Crystal & System & Method & Remark & Result \\
\hline
α-cristobalite SiO$_2$(101) surface with 4.9 single silanol groups per nm² & band of the torsion of OH bonded to Si (one mode per cell) at the reacting site after the step O-H* + Si(nPr)(OMe)3 → O-Si(nPr)(OMe)2* + MeOH, slab model with a cell area of 1.6 nm² & PBEsol & not checked against measurements; the product may have lower forms; rough, from few k-points & absolute IR intensity A per cell (E ∥ surface, both directions summed) 61 km/mol \\
Ge-topped Si(001)-2×1 surface, otherwise adsorbate-free & band of the twist of SiH2 bonded to two Ge (one mode per cell) at the reacting site before the step SiH2* → SiH* + H* (bridging neighbouring atoms of two dimers in one row (Ge and Ge)), slab model with a cell area of 2.4 nm² & PBEsol & not checked against measurements & integrated IR absorption intensity per cell, polarised along the surface normal 0.0 km/mol \\
β-Si3N4(0001) with 6.0 NH2 and 6.0 NH per nm² & band of the Si-N stretch of NH2 bonded to Hf and Si (2 modes per cell) at the reacting site after the step N-HfCl(NH2)2* + NH3 → N-Hf(NH2)3* + HCl (earlier: HfCl4 binds at N-H and loses Cl as HCl, then NH3 replaces the grafted group's Cl with NH2, releasing HCl (twice)), 1.5 nm² cell & rev-vdW-DF2 & not checked against measurements; the product may have lower forms; less sure, as it couples to atoms that were held & integrated IR absorption intensity per cell, polarised along the surface normal 4.4 km/mol \\
bare ruthenium (0001) substrate & band of the C-H stretch of CH2 bonded to C and three Ru (the lower in wavenumber of 2 such; one mode per cell) at the reacting site after the step ZnEt* → Zn* + Et* (earlier: ZnEt2 dissociates at its bond to Et), slab model with a cell area of 1.0 nm² & r2SCAN+rVV10 & not checked against measurements; the product may have lower forms & integrated IR absorption intensity per cell, polarised along the surface normal 1.5 km/mol \\
amorphous InGaZnO$_4$ with a surface OH density of 6.9 nm⁻² & band of the bend of OH bonded to two Zn (the lower in wavenumber of 2 such; one mode per cell) at the reacting site before the step O-H* + O-ZnEt* → (O)2Zn* + C2H6 (earlier: ZnEt2 binds at O-H and loses Et as C2H6), slab model with a cell area of 1.2 nm² & PBEsol & not checked against measurements; one small patch, and a learned potential made the glass; less sure, as it couples to atoms that were held; rough, from few k-points & absolute IR intensity A per cell (E ∥ surface, both directions summed) 96 km/mol \\
hydroxylated monoclinic HfO2(-111), with 2.3 terminal OH and 2.3 bridging OH per nm² & band of the antisymmetric C-H stretch of CH3 bonded to C (2 modes per cell) at the reacting site after the step O-H* + Ru(EtCp)(dmpd) → O-Ru(EtCp)* + Hdmpd (dmpd = 2,4-dimethylpentadienyl), 1.3 nm² cell & r2SCAN+rVV10 & not checked against measurements; the product may have lower forms & integrated IR absorption intensity per cell, polarised along the surface normal 1.6 km/mol \\